Calculated properties

orthorhombic KAg3ZrSe2S2 in Cmm2 was studied in LAK, where its energy of mixing from KAg3ZrSe4 and KAg3ZrS4 in the P-43m structure equals -4.414 meV/atom.
Within HSE06, rhombohedral KAg3ZrSeS3 in R3m (remark: doubtful: the cell and its end members may not have kept one structure) is found to have an energy of mixing from KAg3ZrSe4 and KAg3ZrS4 in the P-43m structure of -2.439 meV/atom.